{"formula": "Ir(hfac)(CO)2/Ir(100)", "case": "hfac: hexafluoroacetylacetonate", "xc": "rev-vdW-DF2", "shortest bond from adsorbate Ir to surface Ir [Å]": 2.70, "shortest bond from adsorbate C to surface Ir [Å]": 1.99, "shortest bond from adsorbate O to surface Ir [Å]": 2.05, "longest Ir-C bond length within the adsorbate [Å]": 2.04, "longest C-O bond length within the adsorbate [Å]": 1.41, "longest Ir-O bond length within the adsorbate [Å]": 2.27}